Simulation summary

Q: What does HSE06-D3(BJ)//r2SCAN+rVV10 give for the reaction O-H* + TiCl4 → O-TiCl3* + HCl at a full inhibitor layer of acetic acid (bound by AcOH + OH* → C2H3O2* + H2O; 3.4 per nm²), less one molecule per cell, on a-SiO2 (4.1 OH/nm²) (supercell area of 1.45 nm²) (remark: not checked against measurements; one patch of a glass that a learned potential made; the slab has a lower form)?
A: The transition-state energy referenced to the reactants at infinite separation is 0.07 eV, the E_a from the adsorbed state is 0.90 eV, the energy change of reaction from isolated reactants to adsorbed products is -0.62 eV and the overall reaction energy, separated reactants to separated products is -0.25 eV.